Calculated properties

Formula  Symmetry  Theory  Formation energy [eV atom⁻¹]
InGa3BBi5  R3m  LDA  0.27
ZnAgZr4  P4/mmm  r2SCAN  -0.16